{"formula": "cubic CoGe", "xc": "r²SCAN", "remark": "doubtful: it includes the strain energy of another functional's geometry", "structural energy difference relative to the C2/m form [meV atom⁻¹]": 26.38}
{"formula": "Ge₂Re", "sg": "I4/mmm, #139", "xc": "LDA (VWN)", "remark": "doubtful: it includes the strain energy of another functional's geometry", "structural energy difference relative to the C2/m form [meV atom⁻¹]": 190.5}
{"formula": "ordered Hf₀.₅Zr₀.₅O₂", "sg": "P2₁/c, #14", "xc": "PBEsol", "remark": "doubtful: it includes the strain energy of another functional's geometry", "structural energy difference relative to the C2/m form [meV atom⁻¹]": 5.85}
{"formula": "α-Ga₂O₃", "xc": "MACE-MPA-0+D3(BJ) (machine-learned potential)", "structural energy difference relative to the C2/m form [meV atom⁻¹]": 10.03}
{"formula": "NbO₂", "sg": "I4₁/a, #88", "xc": "revTPSS", "remark": "doubtful: it includes the strain energy of another functional's geometry", "structural energy difference relative to the C2/m form [meV atom⁻¹]": -39.92}
{"formula": "BiI", "sg": "Pm3̄m, #221", "xc": "r2SCAN+D3(BJ)", "remark": "doubtful: it includes the strain energy of another functional's geometry", "structural energy difference relative to the C2/m form [meV atom⁻¹]": 644.5}
{"formula": "ordered Mg₀.₇₅Zn₀.₂₅O", "sg": "Cmmm, #65", "xc": "r²SCAN", "remark": "doubtful: it includes the strain energy of another functional's geometry", "structural energy difference relative to the C2/m form [meV atom⁻¹]": 0.74}
{"formula": "BiNaO₆Ti₂", "sg": "P4mm, #99", "xc": "LDA", "remark": "doubtful: it includes the strain energy of another functional's geometry", "structural energy difference relative to the C2/m form [meV atom⁻¹]": -74.18}